DFT results

GGA-PBEsol gives HgPbSeTe (space group P4/mmm, #123) (at 6 GPa) a lattice constant a of 4.228 Å, a lattice constant c of 5.761 Å, a density of 9.908 g/cm³, a mean distance to the nearest neighbour of 2.880 Å, a shortest distance from Hg to its first shell of neighbours of 2.880 Å and a longest distance from Hg to its first shell of neighbours of 2.989 Å. BLYP gives CrWSi4 (space group Cmmm, #65) (+1.6% biaxial strain parallel to (001), zero out-of-plane strain) a density of states within about 0.2 eV of the Fermi level of 0.099 states/eV per atom. HSEsol predicts that ScGa2InN4 (space group P3m1, #156) (-1% uniaxial deformation along [0001]) has a calculated smallest direct gap of 2.256 eV. DFT-LDA predicts that ordered InSe0.75S0.25 (space group Pm-3m, #221) (+3% uniaxial deformation along [111]) has a lowest optical phonon at the zone centre (negative if imaginary) of 33.71 cm⁻¹. r²SCAN predicts that Pb2YInSe5 (space group Cmc21) (remark: doubtful: it includes the strain energy of another functional's geometry) has a formation energy of -1.09 eV per atom. rigid-ion Morse (force field) predicts that TiZrBa2O6 (space group P4/mmm, #123) (+1.6% uniaxial deformation along [110]) has a volume of 14.0 Å³ per atom. GW (G0W0@PBE) predicts that NaHS (space group P21/m) has a calculated band gap of 5.32 eV. PET-OMat-S (machine-learned potential) predicts that Sn3Zn2HgP6 (space group P-4m2, #115) (biaxial ε∥ = -1.5%, (001) plane) has a volume of 23.9 Å³ per atom. PET-OMAD-S (machine-learned potential) predicts that ordered Hf0.5Zr0.5O2 (space group P-4m2, #115) (+3% strain along the [001] axis, no transverse cell relaxation) has an energy relative to the unstrained cell of 8.423 meV/atom and a uniaxial stress, positive in tension of 7.719 GPa. r²SCAN gives ordered Hf2.5Zr2.5Pt3 (space group Amm2, #38) a formation energy of -0.93 eV per atom. GGA-PBEsol predicts that chalcopyrite silver gallium selenide (biaxial ε∥ = +1.5%, (001) plane) has an energy relative to the unstrained cell of 1.777 meV/atom and a mean in-plane stress, positive in tension of 0.803 GPa. r²SCAN predicts that NiCo3Ge4 (space group R3, #146) (biaxial ε∥ = -1.6%, (0001) plane) (remark: doubtful: the k-mesh, or the interpolation on it, may be too coarse) has a density of states within about 0.2 eV of the Fermi level of 0.419 states/eV per atom. r²SCAN gives PbTiSr2O6 (space group Fm-3m, #225) an electron effective mass of 0.37 electron masses. SevenNet-l3i5+D3(BJ) (machine-learned potential) gives H2O (space group Cmc21) a formation energy of -1.07 eV per atom. Experiment gives H2O (ice I (hexagonal), P63/mmc) a formation enthalpy of -292.72 kJ/mol, or -1.0113 eV/atom (273 K). PBE0 predicts that AlSc2YN4 (space group Cm, #8) (biaxial ε∥ = +1.5%, (100) plane) has a calculated smallest direct gap of 3.135 eV. PET-OMat-S (machine-learned potential) gives NiFeB (space group Ima2, #46) a shear modulus (Hill average) of 95.06 GPa, a Young's modulus (Hill average) of 251.8 GPa, a Poisson's ratio (Hill average) of 0.325, a longitudinal speed of sound in a polycrystal of 6.858 km/s, a transverse speed of sound in a polycrystal of 3.495 km/s and an elastic Debye temperature of 562.3 K.